formula  space group  system  functional  remark  result
Si(100)-(2×1) with the dangling bond of every dimer atom saturated by one H  -  C atom (in C7H10Ru; bonded to H, 2 C and Ru; one of 4 alike) of the adsorbed product of the step Si-H* + Ru(EtCp)(dmpd) → Si-Ru(EtCp)* + Hdmpd (dmpd = 2,4-dimethylpentadienyl), adsorbate coverage of 0.85 per nm²  PBEsol ΔSCF on r²SCAN+rVV10 geometries  not checked against measurements; the product may have lower forms  core-level C 1s binding-energy shift (relative to C bonded to H, 2 C and Ru in gaseous Ru(EtCp)(dmpd), 1.42, 1.43 and 2.20 Å from its heavy neighbours) -0.24 eV
bare W(110)  -  reaction HfCpCl3 → C5H4Cl3Hf* + H* (by C-H scission; HfCpCl3 = trichloro(cyclopentadienyl)hafnium), 1.13 nm² cell, gas at 10 Pa  transition-state theory on rev-vdW-DF2//r²SCAN+rVV10  this method missed its lab check on sticking probabilities; a lower path may exist; the adsorbed molecule has a nearly broken bond; with estimated vibrations  Arrhenius activation energy at 250 °C, relative to the adsorbed state 0.41 eV; common logarithm of the forward reaction rate coefficient (per second, from the adsorbed state) at 250 °C 8.8
monoclinic HfO2  P21/c  interstitial F, net spin 1 μB at charge 0 and 0 μB at charge -1, in a metastable form at charge -1  HSE06  the host also self-traps holes; such energies were too low in their lab check  vertical luminescence energy for valence-band hole capture, initial defect charge -1 0.20 eV; vertical photoionization energy for hole emission from charge state 0 3.61 eV
Ni_6 on TiN(111) whose next N layer is fully replaced by O  -  lowest-lying isomer found, unreacted with the support  RPBE  the same calculation in r2SCAN+rVV10 missed its lab check; an idealized termination  −E_form per atom of the adsorbed cluster, relative to isolated adatoms (positive = stable) 0.67 eV; reaction energy for cluster(N) → cluster(N−1) + isolated adatom, all adsorbed 0.64 eV; E/atom above the bulk metal 1.55 eV; mean adsorption energy per atom relative to free atoms (positive = exothermic) 2.58 eV; dissociation energy into adsorbed 3-atom and 3-atom clusters 1.46 eV